Calculated properties

compound	symmetry	theory	energy of mixing from BeCd4S2Te3 and ZnCd4S2Te3 in the R3m structure [meV/atom]
BeZnCd₈S₄Te₆	Pm, #6	HSE	-1.444